harmonic transition-state theory on rev-vdW-DF2 run on SiH₃Cl* → SiH₂Cl* + H* on Ni/Si-terminated NiSi(111) with 1.9 Me-amd per nm², 1.54 nm² cell, Me-amd: N,N'-dimethylacetamidinate (remark: this method missed its lab check on clean surfaces' barriers; the layer rearranges into a higher form than its reference, and a lower one may exist; the search may have missed a lower arrangement of the layer; the barrier may be too low, as DFT didn't follow the whole path; getting through the layer probably has a higher barrier) finished: lg(k_rev/s⁻¹) at 300 °C, site-normalised, unit coverages = 2.5, log10 of the unblocked reaction probability per gas-surface encounter at 300 °C (no blocking by the layer) = -0.5
harmonic transition-state theory on rev-vdW-DF2 run on decomposition of surface-bound Mo(PF₃)₂ to surface-bound Mo(PF₃) and PF₃ on silicon-terminated Mo₅Si₃(110) (remark: this method missed its lab check on barriers; a ligand is bound by another atom than usual; an earlier saddle may be higher) finished: lg(k_rev/s⁻¹) at 300 °C, site-normalised, unit coverages = 0.4
harmonic transition-state theory on RPBE//rev-vdW-DF2 run on surface reaction SiH₂I₂_ad → SiHI₂_ad + H_ad on Si-terminated NbSi₂(101̄2) in the presence of 5.2 coadsorbed I per nm², supercell area of 1.53 nm² (remark: the surface itself rearranges) finished: lg(k_rev/s⁻¹) at 300 °C, site-normalised, unit coverages = 5.0
harmonic transition-state theory on RPBE//rev-vdW-DF2 run on TiBr* → Ti* + Br* on Al-terminated Al₃Ti(110) with 5.7 Al(CH₃)/nm² precoverage, supercell area of 1.4 nm² (remark: the layer rearranges into a lower form than its reference; an adsorbed state may be short-lived; the layer has a lower arrangement that the search missed; the barrier may be too high, as the path starts above the reactants' lowest state; the saddle has no imaginary mode on a rigid slab; counts from the reactant's rearranged layer; the top may be too high, as its layer is in a higher form than the reactant's; the search may have missed a lower arrangement of the layer) finished: lg(k_rev/s⁻¹) at 300 °C, site-normalised, unit coverages = 1.9
harmonic transition-state theory on RPBE//rev-vdW-DF2 run on elementary step SiH₃Cl* → SiH₂Cl* + H* on the Co/Si-terminated CoSi(100) surface precovered by 0.6 iPr-dad nm⁻², 1.56 nm² cell, iPr-dad: 1,4-diisopropyl-1,4-diazabutadiene finished: lg(k_rev/s⁻¹) at 300 °C, site-normalised, unit coverages = 9.6, log10 of the unblocked reaction probability per gas-surface encounter at 300 °C (no blocking by the layer) = -0.1
harmonic transition-state theory on r2SCAN+rVV10//rev-vdW-DF2 run on Langmuir–Hinshelwood step WF₆* + AlH₃* → WF₅* + AlH₃F* on W(110) (remark: the same calculation in rev-vdW-DF2 missed its lab check on barriers; the path may rise further; only an estimate, as no saddle converged) finished: lg(k_rev/s⁻¹) at 300 °C, site-normalised, unit coverages = -16.2
harmonic transition-state theory on rev-vdW-DF2 run on the reaction Al(CH3CH(CH2)CH3)2* + RuF5* → Al(CH3CH(CH2)CH3)2F* + RuF4* on Al-terminated RuAl(100) (remark: this method missed its lab check on barriers; only an estimate, as no saddle converged) finished: lg(k_rev/s⁻¹) at 300 °C, site-normalised, unit coverages = -11.1
harmonic transition-state theory on rev-vdW-DF2 run on elementary step CNH₂* → NH₂* + C* on CoAl(110) with mixed Al/Co termination (remark: this method missed its lab check on barriers) finished: lg(k_rev/s⁻¹) at 300 °C, site-normalised, unit coverages = 2.5
harmonic transition-state theory on RPBE//rev-vdW-DF2 run on the reaction cyclo[CH(CH3)CH2CH2CH2CH2]* → cyclo[C(CH3)CH2CH2CH2CH2]* + H* on Sc/Si-terminated ScSi(010) (axes c < a < b) finished: lg(k_rev/s⁻¹) at 300 °C, site-normalised, unit coverages = 3.8, log₁₀ of the surface reaction probability per collision from the gas phase at 300 °C = -17.5
harmonic transition-state theory on rev-vdW-DF2 run on the reaction NiCp(NO)* → Ni(NO)* + (Cp)* on Al-terminated Ni2Al3(10-11) (remark: this method missed its lab check on barriers; a ligand is bound by another atom than usual; it probably has a faster way to split; no saddle, and the path may rise further) finished: lg(k_rev/s⁻¹) at 300 °C, site-normalised, unit coverages = 5.8
harmonic transition-state theory on rev-vdW-DF2 run on reaction Rh(MeCp)* + O* → Rh* + cyclo[C(CH3)(O)CHCHCHCH]* on Rh(100) (remark: this method missed its lab check on barriers; the saddle is only one stage's, and another may be higher; DFT didn't follow the whole path) finished: lg(k_rev/s⁻¹) at 300 °C, site-normalised, unit coverages = 2.9
harmonic transition-state theory on RPBE//rev-vdW-DF2 run on reaction SiH3CH3* → CH3* + SiH3* on Si-terminated MnP-type RhSi(011) (axes b < a < c) precovered with 4.4 CH2CHCH2 per nm², supercell area of 1.58 nm² (remark: the layer rearranges into a higher form than its reference, and a lower one may exist; the barrier may be too high, as the path starts above the reactants' lowest state) finished: lg(k_rev/s⁻¹) at 300 °C, site-normalised, unit coverages = -31.6
harmonic transition-state theory on optB88-vdW//rev-vdW-DF2 run on Ni(CO)₄* → Ni(CO)₃* + CO* on Ni-precovered, Si-terminated NiSi₂(111) (15.6 Ni/nm²), supercell area of 1.15 nm² (remark: the same calculation in rev-vdW-DF2 missed its lab check on clean surfaces' barriers; the saddle is mainly another motion than the bond's breaking) finished: lg(k_rev/s⁻¹) at 300 °C, site-normalised, unit coverages = -12.0, log₁₀ of the surface reaction probability per collision from the gas phase at 300 °C = 0.0
harmonic transition-state theory on r2SCAN+rVV10//rev-vdW-DF2 run on reaction Co(cyclo[C(CHCH3)CHCHCHCH])* → Co* + cyclo[C(CHCH3)CHCHCHCH]* on Co/Si-terminated CoSi2(110) (remark: the same calculation in rev-vdW-DF2 missed its lab check on barriers) finished: lg(k_rev/s⁻¹) at 300 °C, site-normalised, unit coverages = 3.3
harmonic transition-state theory on rev-vdW-DF2 run on the reaction NiCp2* → Ni(cyclo[CCHCHCHCH])(Cp)* + H* on Ni(111) (remark: this method missed its lab check on barriers; an adsorbate's ring lies on the surface, and has nearly left its metal) finished: lg(k_rev/s⁻¹) at 300 °C, site-normalised, unit coverages = -9.0
harmonic transition-state theory on rev-vdW-DF2 run on decomposition of surface-bound cyclo[CH(SiI₂)CHCHCHCH] to surface cyclopentadienyl and surface SiI₂ on Ti₅Si₃(0001) terminated by both Si and Ti (remark: this method missed its lab check on barriers; the program warned about an electronic state) finished: lg(k_rev/s⁻¹) at 300 °C, site-normalised, unit coverages = -8.0